r2SCAN on r2SCAN+rVV10 geometries run on amorphous SiO2 with a surface OH density of 4.1 nm⁻², surface O atom (bonded to Si, and to Hf of the adsorbate; 0.7 Å below the adsorbate-free surface's top heavy atom) beside reacted Hf(OEt)4 (split into C6H15HfO3 (on O) and C2H5O (on Si)), adsorption density 0.34 nm⁻² (remark: one small patch, and a learned potential made the glass; the surface is metastable, as it has a lower form; other products may be lower) finished: O Bader charge (ground state) = -1.50 e, Bader charge of O with the core hole (hole charge included) = -0.85 e
CCSD(T)//ωB97X-D3(BJ) run on electron-impact fragmentation of SiH3(NiPr2) gas into the cation SiH2(NiPr2)⁺ and the atomic anion H⁻ (remark: not checked against measurements) finished: thermochemical threshold Eth(0 K) = 9.02 eV
ωB97M-V//ωB97X-D3(BJ) run on reaction RuOBr2⁺(g) → RuBr2(g) + O⁺(g) (remark: not checked against measurements) finished: fragmentation energy at 0 K = 8.26 eV
transition-state theory on r2SCAN+rVV10 run on bare Ru(0001) surface, reaction HfCp2Cl2 → C10H9Cl2Hf* + H* (by C-H scission; HfCp2Cl2 = dichlorobis(cyclopentadienyl)hafnium) at a full inhibitor layer of butanethiol (bound by BuSH → C4H9S* + ½ H2; 5.7 per nm²), less one molecule per cell,, 1.57 nm² supercell, gas pressure 10 Pa (remark: not checked against measurements; an unconfirmed saddle; assumes that the H is carried off; with estimated vibrations) finished: log₁₀ of the net reaction rate per surface site (s⁻¹) at 150 °C, side reactions ignored = -10.4, log₁₀ of the net reaction rate per surface site (s⁻¹) at 250 °C, side reactions ignored = -8.7, log₁₀ of the net reaction rate per surface site (s⁻¹) at 350 °C, side reactions ignored = -7.6
LC-ωPBE-D3(BJ)/SMD//B3LYP-D4 run on B-N bond breaking by H2O, with assistance from H3PO4, in the water-solvated B(OH)2-NHSiH3 cluster model of SiBN, plus 3 explicit H2O, etchant conc. 1 M, proceeding associatively on a path other than the lowest found (remark: this method missed its lab check) finished: largest free energy barrier at 25 °C measured from the reactants or any preceding minimum = 61.7 kJ mol⁻¹
RPBE//r2SCAN+rVV10 run on amorphous AlOF, reaction Al(NMe2)* + F* + HNMe2(g) → Al(NMe2)2* + HF(g) at a top Al atom (originally bonded to 4 F and 2 O), with surface reconstruction, 1.39 nm² surface cell (remark: not checked against measurements; one site of one small amorphous model) finished: ΔE of ligand uptake = 1.32 eV
PBEsol ΔSCF on r2SCAN+rVV10 geometries run on non-crystalline Si3N4 functionalized with NH2 at 4.3 groups/nm² and NH at 4.3 groups/nm², surface N atom (bonded to H and 2 Si, and to Hf of the adsorbate; donating an H bond to N; 2.1 Å below the adsorbate-free surface's top heavy atom) beside the adsorbed product of the step N-H* + Hf(NMe2)4 → N-Hf(NMe2)3* + HNMe2, adsorption density 0.86 nm⁻² (remark: its lab check passed, but had no case like this; one small patch, and a learned potential made the glass; the surface is metastable, as it has a lower form; the product may have lower forms) finished: N 1s core-level binding energy (CLBE, from the surface's pre-adsorption vacuum level, aligned to one measured peak) = 402.19 eV, binding energy offset of the nitrogen 1s photoemission peak from the substrate's own peak = 1.02 eV
r2SCAN+rVV10 + harmonic transition-state theory on rescaled r2SCAN geometries and vibrations run on TiN (Fm-3m), S migration by the interstitial mechanism, at rest S takes a site of N and pushes that atom out, under 1 bar each of H2S and H2, as if the solution stayed dilute and no compound formed (remark: not checked against measurements; the small cell strains the interstitial, raising its energy; the small cell strains the saddle, raising its energy) finished: common logarithm of the permeability coefficient in atoms per metre per second at 100 °C = -120.7, common logarithm of the permeability coefficient in atoms per metre per second at 400 °C = -58.0, common logarithm of the permeability coefficient in atoms per metre per second at 800 °C = -28.7